When an O atom (neighbours Ga at 1.85 Å (which has 4 O), Ga at 1.88 Å (5 O), Zn at 1.94 Å (4 O)) in InGaZnO4 quenched into the amorphous state at 3 K ps⁻¹ (pristine structure from quench run 1, 1 eV line broadening, absolute energy scale set by the measured peak of ZnO) is calculated with LAK with a full core hole on r2SCAN geometries (remark: such values missed their lab check; a learned potential made the glass), the O K-edge XANES onset energy at σ = 0.25 Mb is 532.76 eV, the center of mass of the O K-edge XAS spectrum between 528 and 548 eV is 538.46 eV, the X-ray absorption peak energy E_p (O K edge, 1st of 2 peaks) is 535.1 eV and the photon energy of O K-edge absorption peak 2 of 2 is 545.1 eV. We ran LAK with a full core hole on r2SCAN geometries on an O atom (neighbours Ga at 1.88 Å (which has 4 O), Ga at 1.91 Å (4 O), In at 2.19 Å (5 O), In at 2.55 Å (6 O); 2.25 Å from the defect) at an O vacancy (charge +2; the missing O was bonded to 4 In and 1 Ga; nearest metals Ga at 2.2 Å, In at 2.2 Å, In at 2.4 Å, In at 2.5 Å and In at 2.6 Å) in amorphous In-Ga-O with In:Ga = 3:1 (convolved with a 1 eV broadening function, energies calibrated on the observed peak of ZnO) (remark: such values missed their lab check; a learned potential made the glass; includes a lasting rearrangement of the glass) and found that its O K-edge XANES onset energy at σ = 0.25 Mb is 532.39 eV, its center of mass of the O K-edge XAS spectrum between 528 and 548 eV is 538.48 eV, its X-ray absorption peak energy E_p (O K edge, 1st of 3 peaks) is 534.1 eV, its photon energy of O K-edge absorption peak 2 of 3 is 538.8 eV and its photon energy at the 3rd of 3 O K-edge absorption maxima is 540.2 eV. We ran LAK with a full core hole on r2SCAN geometries on the O atom (of those within 4 Å) whose 1s level changes most at an O vacancy (charge +2) in amorphous In-Ga-O with In:Ga = 1:1 (remark: such values missed their lab check; a learned potential made the glass; some sites include a lasting rearrangement of the glass) and found that its mean O K-edge absorption onset over 16 sites (cross-section threshold 0.25 Mb, 1 eV broadening, calibrated to the measured ZnO peak) is 531.92 eV, its O K-edge XANES onset energy (minimum across 16 sites, 0.25 Mb cross-section criterion, 1 eV broadening, energy scale aligned with the measured ZnO peak) is 530.93 eV, its maximum O K-edge absorption onset over 16 sites (cross-section threshold 0.25 Mb, 1 eV broadening, calibrated to the measured ZnO peak) is 532.55 eV, its O K-edge onset std. dev. (1σ, 16 sites) is 0.46 eV, its mean O K-edge onset energy of the 4 sites coordinated by 2 In and 1 Ga (at a cross section of 0.25 Mb, 1 eV broadening, aligned to the experimental ZnO peak) is 531.64 eV and its mean O K-edge onset energy of the 6 sites coordinated by 1 In and 2 Ga (at a cross section of 0.25 Mb, 1 eV broadening, aligned to the experimental ZnO peak) is 532.19 eV. We ran LAK with a full core hole on r2SCAN geometries on an O atom (neighbours Ga at 1.93 Å (which has 4 O), Zn at 1.99 Å (4 O), Zn at 2.01 Å (4 O), In at 2.32 Å (5 O)) in amorphous In-Ga-Zn oxide (In:Ga:Zn = 1:3:2) (defect-free, quenched sample 1, 1 eV broadening, energy scale calibrated to ZnO's measured peak) (remark: such values missed their lab check; a learned potential made the glass) and found that its O K-edge XANES onset energy at σ = 0.25 Mb is 532.20 eV, its center of mass of the O K-edge XAS spectrum between 528 and 548 eV is 538.30 eV, its X-ray absorption peak energy E_p (O K edge, 1st of 3 peaks) is 535.0 eV, its photon energy of O K-edge absorption peak 2 of 3 is 540.5 eV and its photon energy at the 3rd of 3 O K-edge absorption maxima is 545.7 eV. We ran r2SCAN with half a core hole on an O atom (neighbours In at 2.06 Å (which has 6 O), In at 2.07 Å (5 O), In at 2.08 Å (5 O)) in amorphous In-Ga-Zn oxide (In:Ga:Zn = 5:1:3) (defect-free, quenched sample 3, 1 eV broadening, energy scale calibrated to ZnO's measured peak) (remark: such values missed their lab check; a learned potential made the glass) and found that its O K-edge XANES onset energy at σ = 0.25 Mb is 531.42 eV, its center of mass of the O K-edge XAS spectrum between 528 and 548 eV is 538.36 eV, its X-ray absorption peak energy E_p (O K edge, 1st of 3 peaks) is 533.2 eV, its photon energy of O K-edge absorption peak 2 of 3 is 537.5 eV and its photon energy at the 3rd of 3 O K-edge absorption maxima is 539.6 eV. We ran r2SCAN with a full core hole on an O atom (neighbours Ga at 1.85 Å (which has 4 O), Zn at 1.99 Å (4 O), Zn at 2.06 Å (4 O), Zn at 2.40 Å (4 O); 2.82 Å from the defect) at an O vacancy (charge 0; the missing O was bonded to 2 Ga and 1 Zn; nearest metals Ga at 1.4 Å, Ga at 1.6 Å, Zn at 1.7 Å, Ga at 3.1 Å and Ga at 3.5 Å) in non-crystalline In–Ga–Zn oxide with [In]:[Ga]:[Zn] = 1:1:4 (convolved with a 1 eV broadening function, energies calibrated on the observed peak of ZnO) (remark: such values missed their lab check; a learned potential made the glass) and found that its O K-edge XANES onset energy at σ = 0.25 Mb is 532.02 eV, its center of mass of the O K-edge XAS spectrum between 528 and 548 eV is 538.29 eV, its X-ray absorption peak energy E_p (O K edge, 1st of 4 peaks) is 534.5 eV, its photon energy of O K-edge absorption peak 2 of 4 is 537.4 eV, its photon energy at the 3rd of 4 O K-edge absorption maxima is 541.3 eV and its energy position of peak 4 of 4 in the O K-edge X-ray absorption near-edge structure is 543.4 eV. When an O atom (neighbours Ga at 1.80 Å (which has 4 O), Zn at 1.91 Å (4 O), Zn at 1.95 Å (4 O)) in amorphous In-Ga-Zn oxide (In:Ga:Zn = 1:1:2) (defect-free, quenched sample 4, 1 eV broadening, energy scale calibrated to ZnO's measured peak) is calculated with LAK with a full core hole on r2SCAN geometries (remark: such values missed their lab check; a learned potential made the glass), the O K-edge XANES onset energy at σ = 0.25 Mb is 532.20 eV, the center of mass of the O K-edge XAS spectrum between 528 and 548 eV is 538.52 eV, the X-ray absorption peak energy E_p (O K edge, 1st of 2 peaks) is 534.5 eV and the photon energy of O K-edge absorption peak 2 of 2 is 540.9 eV. When an O atom (neighbours Zn at 1.98 Å (which has 5 O), In at 2.19 Å (5 O), In at 2.24 Å (6 O), In at 2.37 Å (6 O); 2.38 Å from the defect) at an O vacancy (charge +2; the missing O was bonded to 2 In and 1 Zn; nearest metals In at 2.1 Å, Zn at 2.2 Å, In at 2.6 Å, In at 3.3 Å and In at 3.4 Å) in non-crystalline In–Ga–Zn oxide with [In]:[Ga]:[Zn] = 10:1:1 (convolved with a 1 eV broadening function, energies calibrated on the observed peak of ZnO) is calculated with LAK with a full core hole on r2SCAN geometries (remark: such values missed their lab check; a learned potential made the glass), the O K-edge XANES onset energy at σ = 0.25 Mb is 531.03 eV, the center of mass of the O K-edge XAS spectrum between 528 and 548 eV is 537.91 eV, the X-ray absorption peak energy E_p (O K edge, 1st of 2 peaks) is 533.7 eV and the photon energy of O K-edge absorption peak 2 of 2 is 537.0 eV. We ran r2SCAN with half a core hole on an O atom (of a hydroxyl; neighbours Ga at 1.86 Å (which has 4 O), In at 2.31 Å (6 O), Zn at 2.39 Å (5 O); H at 0.973 Å; 0.97 Å from the defect) at interstitial H (charge +1; as a hydroxyl; nearest metals Ga at 2.4 Å, In at 2.5 Å, Zn at 2.8 Å, Ga at 2.9 Å and In at 3.4 Å) in non-crystalline In–Ga–Zn oxide with [In]:[Ga]:[Zn] = 2:2:1 (convolved with a 1 eV broadening function, energies calibrated on the observed peak of ZnO) (remark: such values missed their lab check; a learned potential made the glass) and found that its O K-edge XANES onset energy at σ = 0.25 Mb is 534.12 eV, its center of mass of the O K-edge XAS spectrum between 528 and 548 eV is 540.30 eV, its X-ray absorption peak energy E_p (O K edge, 1st of 3 peaks) is 536.4 eV, its photon energy of O K-edge absorption peak 2 of 3 is 539.0 eV and its photon energy at the 3rd of 3 O K-edge absorption maxima is 541.3 eV. When an O atom (neighbours In at 2.11 Å (which has 5 O), In at 2.15 Å (5 O), In at 2.27 Å (6 O), In at 2.36 Å (6 O)) in amorphous In2O3 (a-In2O3) (pristine structure from quench run 1, 1 eV line broadening, absolute energy scale set by the measured peak of ZnO) is calculated with r2SCAN with half a core hole (remark: such values missed their lab check; a learned potential made the glass), the O K-edge XANES onset energy at σ = 0.25 Mb is 531.29 eV, the center of mass of the O K-edge XAS spectrum between 528 and 548 eV is 538.16 eV, the X-ray absorption peak energy E_p (O K edge, 1st of 3 peaks) is 533.2 eV, the photon energy of O K-edge absorption peak 2 of 3 is 537.6 eV and the photon energy at the 3rd of 3 O K-edge absorption maxima is 542.9 eV. When an O atom (of a hydroxyl; neighbours Zn at 1.98 Å (which has 4 O), Zn at 2.05 Å (4 O), Zn at 2.21 Å (4 O); H at 0.969 Å; 0.97 Å from the defect) at interstitial H (charge +1; as a hydroxyl; nearest metals Zn at 2.4 Å, Zn at 2.4 Å, Zn at 2.5 Å, Zn at 2.9 Å and Zn at 2.9 Å) in amorphous In-Zn-O with In:Zn = 1:3 (convolved with a 1 eV broadening function, energies calibrated on the observed peak of ZnO) is calculated with LAK with a full core hole on r2SCAN geometries (remark: such values missed their lab check; a learned potential made the glass), the O K-edge XANES onset energy at σ = 0.25 Mb is 533.35 eV, the center of mass of the O K-edge XAS spectrum between 528 and 548 eV is 539.11 eV, the X-ray absorption peak energy E_p (O K edge, 1st of 2 peaks) is 536.0 eV and the photon energy of O K-edge absorption peak 2 of 2 is 539.8 eV. We ran LAK with a full core hole on r2SCAN geometries on an O atom (neighbours Ga at 1.86 Å (which has 4 O), Zn at 1.88 Å (4 O), In at 2.10 Å (5 O)) in non-crystalline In–Ga–Zn oxide with [In]:[Ga]:[Zn] = 2:1:2 (pristine structure from quench run 2, 1 eV line broadening, absolute energy scale set by the measured peak of ZnO) (remark: such values missed their lab check; a learned potential made the glass) and found that its O K-edge XANES onset energy at σ = 0.25 Mb is 532.45 eV, its center of mass of the O K-edge XAS spectrum between 528 and 548 eV is 538.60 eV, its X-ray absorption peak energy E_p (O K edge, 1st of 3 peaks) is 535.2 eV, its photon energy of O K-edge absorption peak 2 of 3 is 537.2 eV and its photon energy at the 3rd of 3 O K-edge absorption maxima is 547.4 eV. We ran r2SCAN with half a core hole on an O atom (neighbours Ga at 1.82 Å (which has 4 O), Zn at 1.90 Å (4 O), Zn at 1.95 Å (5 O)) in non-crystalline In–Ga–Zn oxide with [In]:[Ga]:[Zn] = 5:1:6 (pristine structure from quench run 2, 1 eV line broadening, absolute energy scale set by the measured peak of ZnO) (remark: such values missed their lab check; a learned potential made the glass) and found that its O K-edge XANES onset energy at σ = 0.25 Mb is 532.12 eV, its center of mass of the O K-edge XAS spectrum between 528 and 548 eV is 539.01 eV, its X-ray absorption peak energy E_p (O K edge, 1st of 2 peaks) is 534.5 eV and its photon energy of O K-edge absorption peak 2 of 2 is 538.4 eV. We ran LAK with a full core hole on r2SCAN geometries on an O atom (neighbours Zn at 1.96 Å (which has 5 O), Zn at 1.97 Å (4 O), Zn at 2.04 Å (4 O), In at 2.17 Å (6 O)) in amorphous In-Zn-O with In:Zn = 1:1 (pristine structure from quench run 2, 1 eV line broadening, absolute energy scale set by the measured peak of ZnO) (remark: such values missed their lab check; a learned potential made the glass) and found that its O K-edge XANES onset energy at σ = 0.25 Mb is 531.95 eV, its center of mass of the O K-edge XAS spectrum between 528 and 548 eV is 538.58 eV, its X-ray absorption peak energy E_p (O K edge, 1st of 3 peaks) is 534.7 eV, its photon energy of O K-edge absorption peak 2 of 3 is 538.9 eV and its photon energy at the 3rd of 3 O K-edge absorption maxima is 545.5 eV. We ran r2SCAN with a full core hole on an O atom (neighbours Ga at 1.82 Å (which has 4 O), Zn at 1.93 Å (4 O), In at 2.18 Å (6 O), Zn at 2.37 Å (5 O)) in non-crystalline In–Ga–Zn oxide with [In]:[Ga]:[Zn] = 1:2:1 (pristine structure from quench run 3, 1 eV line broadening, absolute energy scale set by the measured peak of ZnO) (remark: such values missed their lab check; a learned potential made the glass) and found that its O K-edge XANES onset energy at σ = 0.25 Mb is 532.23 eV, its center of mass of the O K-edge XAS spectrum between 528 and 548 eV is 538.64 eV, its X-ray absorption peak energy E_p (O K edge, 1st of 4 peaks) is 533.6 eV, its photon energy of O K-edge absorption peak 2 of 4 is 535.5 eV, its photon energy at the 3rd of 4 O K-edge absorption maxima is 537.8 eV and its energy position of peak 4 of 4 in the O K-edge X-ray absorption near-edge structure is 545.5 eV. When an O atom (neighbours Ga at 1.86 Å (which has 4 O), Ga at 1.90 Å (4 O), In at 2.18 Å (5 O); 2.46 Å from the defect) at an O vacancy (charge 0; the missing O was bonded to 3 In; nearest metals In at 1.6 Å, In at 2.0 Å, In at 2.2 Å, Ga at 3.0 Å and Zn at 3.2 Å) in amorphous In-Ga-Zn oxide (In:Ga:Zn = 4:2:3) (1 eV broadening, energy scale calibrated to ZnO's measured peak) is calculated with r2SCAN with a full core hole (remark: such values missed their lab check; a learned potential made the glass), the O K-edge XANES onset energy at σ = 0.25 Mb is 532.35 eV, the center of mass of the O K-edge XAS spectrum between 528 and 548 eV is 538.67 eV, the X-ray absorption peak energy E_p (O K edge, 1st of 2 peaks) is 536.2 eV and the photon energy of O K-edge absorption peak 2 of 2 is 538.0 eV. We ran LAK with a full core hole on r2SCAN geometries on an O atom (neighbours Ga at 1.84 Å (which has 4 O), Ga at 1.88 Å (4 O), Zn at 1.98 Å (4 O); 3.63 Å from the defect) at an O vacancy (charge 0; the missing O was bonded to 2 Ga and 1 Zn; nearest metals Ga at 1.3 Å, Ga at 1.3 Å, Zn at 3.0 Å, Zn at 3.0 Å and Zn at 3.5 Å) in amorphous In-Ga-Zn oxide (In:Ga:Zn = 1:3:6) (1 eV broadening, energy scale calibrated to ZnO's measured peak) (remark: such values missed their lab check; a learned potential made the glass; includes a lasting rearrangement of the glass) and found that its O K-edge XANES onset energy at σ = 0.25 Mb is 532.63 eV, its center of mass of the O K-edge XAS spectrum between 528 and 548 eV is 538.72 eV, its X-ray absorption peak energy E_p (O K edge, 1st of 3 peaks) is 534.7 eV, its photon energy of O K-edge absorption peak 2 of 3 is 537.5 eV and its photon energy at the 3rd of 3 O K-edge absorption maxima is 546.2 eV. We ran r2SCAN with a full core hole on an O atom (of a hydroxyl; neighbours Zn at 2.11 Å (which has 4 O), In at 2.26 Å (6 O), In at 2.28 Å (5 O); H at 0.977 Å; 0.98 Å from the defect) at interstitial H (charge +1; as a hydroxyl; nearest metals In at 2.6 Å, In at 2.7 Å, Zn at 2.9 Å, In at 2.9 Å and In at 3.1 Å) in amorphous In-Ga-Zn oxide (In:Ga:Zn = 3:1:1) (1 eV broadening, energy scale calibrated to ZnO's measured peak) (remark: such values missed their lab check; a learned potential made the glass) and found that its O K-edge XANES onset energy at σ = 0.25 Mb is 533.25 eV, its center of mass of the O K-edge XAS spectrum between 528 and 548 eV is 539.27 eV, its X-ray absorption peak energy E_p (O K edge, 1st of 4 peaks) is 535.2 eV, its photon energy of O K-edge absorption peak 2 of 4 is 538.2 eV, its photon energy at the 3rd of 4 O K-edge absorption maxima is 542.1 eV and its energy position of peak 4 of 4 in the O K-edge X-ray absorption near-edge structure is 546.9 eV. We ran r2SCAN with half a core hole on an O atom (of a hydroxyl; neighbours Zn at 2.14 Å (which has 5 O), In at 2.15 Å (6 O), In at 2.57 Å (6 O); H at 0.979 Å; 0.98 Å from the defect) at interstitial H (charge +1; as a hydroxyl; nearest metals Zn at 2.4 Å, In at 2.5 Å, In at 2.7 Å, Ga at 3.0 Å and In at 3.0 Å) in amorphous In-Ga-Zn oxide (In:Ga:Zn = 3:1:2) (1 eV broadening, energy scale calibrated to ZnO's measured peak) (remark: such values missed their lab check; a learned potential made the glass) and found that its O K-edge XANES onset energy at σ = 0.25 Mb is 533.19 eV, its center of mass of the O K-edge XAS spectrum between 528 and 548 eV is 539.72 eV, its X-ray absorption peak energy E_p (O K edge, 1st of 3 peaks) is 535.0 eV, its photon energy of O K-edge absorption peak 2 of 3 is 540.8 eV and its photon energy at the 3rd of 3 O K-edge absorption maxima is 546.8 eV. When an O atom (of a hydroxyl; neighbours Ga at 1.96 Å (which has 4 O), Ga at 2.15 Å (6 O), Ga at 2.25 Å (5 O); H at 0.979 Å; 0.98 Å from the defect) at interstitial H (charge +1; as a hydroxyl; nearest metals Ga at 2.5 Å, Ga at 2.7 Å, Ga at 2.8 Å, Ga at 2.8 Å and Ga at 2.8 Å) in amorphous Ga2O3 (a-Ga2O3) (convolved with a 1 eV broadening function, energies calibrated on the observed peak of ZnO) is calculated with r2SCAN with half a core hole (remark: such values missed their lab check; a learned potential made the glass), the O K-edge XANES onset energy at σ = 0.25 Mb is 534.82 eV, the center of mass of the O K-edge XAS spectrum between 528 and 548 eV is 540.34 eV, the X-ray absorption peak energy E_p (O K edge, 1st of 5 peaks) is 536.5 eV, the photon energy of O K-edge absorption peak 2 of 5 is 538.0 eV, the photon energy at the 3rd of 5 O K-edge absorption maxima is 539.4 eV and the energy position of peak 4 of 5 in the O K-edge X-ray absorption near-edge structure is 540.7 eV. When an O atom (neighbours Ga at 1.97 Å (which has 5 O), Zn at 2.12 Å (5 O), In at 2.19 Å (5 O), In at 2.23 Å (6 O)) in amorphous In-Ga-Zn oxide (In:Ga:Zn = 4:1:1) (defect-free, quenched sample 4, 1 eV broadening, energy scale calibrated to ZnO's measured peak) is calculated with r2SCAN with a full core hole (remark: such values missed their lab check; a learned potential made the glass), the O K-edge XANES onset energy at σ = 0.25 Mb is 531.61 eV, the center of mass of the O K-edge XAS spectrum between 528 and 548 eV is 538.43 eV, the X-ray absorption peak energy E_p (O K edge, 1st of 5 peaks) is 532.9 eV, the photon energy of O K-edge absorption peak 2 of 5 is 534.5 eV, the photon energy at the 3rd of 5 O K-edge absorption maxima is 536.0 eV and the energy position of peak 4 of 5 in the O K-edge X-ray absorption near-edge structure is 538.8 eV.